DFT results

| Crystal | Space group | System | Theory | Result |
|---|---|---|---|---|
| monoclinic HfTi2NiSi4 | No. 6 | (100) biaxial strain, ε_∥ = +1.5%, ε_⊥ = 0 | r2SCAN | mean distance to the nearest neighbour 2.432 Å; shortest distance from Ti to its first shell of neighbours 2.598 Å; longest distance from Ti to its first shell of neighbours 2.773 Å |
| trigonal ordered In0.25Al0.75P | No. 156 | (11-20) biaxial strain, ε_∥ = +3%, ε_⊥ = 0 | PBE | mean distance to the nearest neighbour 2.458 Å; shortest distance from P to its first shell of neighbours 2.438 Å; longest distance from P to its first shell of neighbours 2.646 Å |
| orthorhombic PHF2 | No. 19 | (001) biaxial strain, ε_∥ = -2.25%, ε_⊥ = 0 | r2SCAN+D3(BJ) | mean distance to the nearest neighbour 1.506 Å; shortest distance from F to its first shell of neighbours 1.598 Å; longest distance from F to its first shell of neighbours 1.614 Å |
| 2H-tungsten diselenide | - | (0001) biaxial strain, ε_∥ = +3.6%, ε_⊥ = 0 | PBE+D3(BJ) | mean distance to the nearest neighbour 2.561 Å; shortest distance from Se to its first shell of neighbours 2.561 Å; longest distance from Se to its first shell of neighbours 2.561 Å |
| trigonal Al3P2As | No. 156 | (0001) biaxial strain, ε_∥ = -2.4%, ε_⊥ = 0 | PBEsol | mean distance to the nearest neighbour 2.351 Å; shortest distance from P to its first shell of neighbours 2.343 Å; longest distance from P to its first shell of neighbours 2.348 Å |
| zinc-blende gallium(III) nitride | - | +1.5% strain along the [111] axis, no transverse cell relaxation | PBEsol | mean distance to the nearest neighbour 1.954 Å; shortest distance from Ga to its first shell of neighbours 1.954 Å; longest distance from Ga to its first shell of neighbours 1.966 Å |
| monoclinic GeZn2O3 | No. 5 | constrained to the CdZn2O3 lattice | PBE | mean distance to the nearest neighbour 1.980 Å; mean distance from the Ge site to its 4 nearest neighbours 2.172 Å |
| cubic K2TaVO6 | No. 225 | constrained to the K2TaNbO6 lattice | PBEsol | mean distance to the nearest neighbour 2.130 Å; mean distance from the V site to its 6 nearest neighbours 1.946 Å |
| NbMo3C2N2 | P3m1 | +1.6% uniaxial strain along [11-20], other dimensions held | PBEsol | mean distance to the nearest neighbour 2.174 Å; shortest distance from C to its first shell of neighbours 2.150 Å; longest distance from C to its first shell of neighbours 2.247 Å |
| Fe4CoNi5 | P4/mmm | on the lattice of Fe4CoPt5 | PBEsol | mean distance to the nearest neighbour 2.642 Å; mean distance from the Ni site to its 12 nearest neighbours 2.662 Å |
| cubic cesium lead tribromide | No. 221 | constrained to the CsHgBr3 lattice | r2SCAN | mean distance to the nearest neighbour 3.037 Å; mean distance from the Pb site to its 6 nearest neighbours 2.805 Å |
| hexagonal PbSrPt2O6 | No. 187 | constrained to the BaSrPt2O6 lattice | r2SCAN | mean distance to the nearest neighbour 2.187 Å; mean distance from the Pb site to its 6 nearest neighbours 2.783 Å |
| orthorhombic NbWCN | No. 25 | sheared by +0.75% between the [001] and [010] axes | PBE | mean distance to the nearest neighbour 2.197 Å; shortest distance from Nb to its first shell of neighbours 2.244 Å; longest distance from Nb to its first shell of neighbours 2.260 Å |
| hexagonal KCo2In9 | No. 191 | (10-10) biaxial strain, ε_∥ = +3%, ε_⊥ = 0 | r2SCAN | mean distance to the nearest neighbour 2.826 Å; shortest distance from K to its first shell of neighbours 3.868 Å; longest distance from K to its first shell of neighbours 4.511 Å |
| hexagonal Hf3P2S3 | No. 189 | constrained to the Hf3As2S3 lattice | PBE | mean distance to the nearest neighbour 2.586 Å; mean distance from the P site to its 6 nearest neighbours 2.865 Å |
| rhombohedral ScYN2 | No. 166 | constrained to the ScInN2 lattice | r2SCAN | mean distance to the nearest neighbour 2.283 Å; mean distance from the Y site to its 6 nearest neighbours 2.342 Å |
| tetragonal ordered InAs0.5Sb0.5 | No. 115 | - | PBEsol | mean distance to the nearest neighbour 2.703 Å; lattice constant a 4.462 Å; lattice constant c 6.305 Å; mean distance from the In site to its 4 nearest neighbours 2.733 Å |
| TeMoO6 | - | sheet | PBE | mean distance to the nearest neighbour 1.832 Å; height between the outermost atoms 6.561 Å; lattice constant a 3.750 Å; lattice constant b 3.840 Å; mean distance from the Te site to its 5 nearest neighbours 1.952 Å |
| NbO2 | - | sheet | PBE | mean distance to the nearest neighbour 2.082 Å; height between the outermost atoms 2.355 Å; lattice constant a 2.975 Å; mean distance from the Nb site to its 6 nearest neighbours 2.082 Å |
| NiSc | Pm-3m | +3% biaxial strain in the (001) plane, other dimensions held | r2SCAN | mean distance to the nearest neighbour 2.783 Å; shortest distance from Sc to its first shell of neighbours 2.783 Å; longest distance from Sc to its first shell of neighbours 2.783 Å |
| monoclinic ordered In0.75Ga0.25As0.5Sb0.5 | No. 8 | (010) biaxial strain, ε_∥ = +2.4%, ε_⊥ = 0 | r2SCAN | mean distance to the nearest neighbour 2.648 Å; shortest distance from In to its first shell of neighbours 2.679 Å; longest distance from In to its first shell of neighbours 2.904 Å |
| cubic Pt3Sb2Se2 | No. 199 | constrained to the Pt3Bi2Se2 lattice | PBE | mean distance to the nearest neighbour 2.570 Å; mean distance from the Sb site to its 6 nearest neighbours 2.978 Å |
| α-LiH2N | I-4 | -4.5% biaxial strain in the (110) plane, other dimensions held | r2SCAN | mean distance to the nearest neighbour 1.270 Å; shortest distance from H to its first shell of neighbours 1.016 Å; longest distance from H to its first shell of neighbours 1.019 Å |
| Pt2Ni2SiGe3 | Pm | +3% biaxial strain in the (001) plane, other dimensions held | PBEsol | mean distance to the nearest neighbour 2.400 Å; shortest distance from Ge to its first shell of neighbours 2.353 Å; longest distance from Ge to its first shell of neighbours 2.899 Å |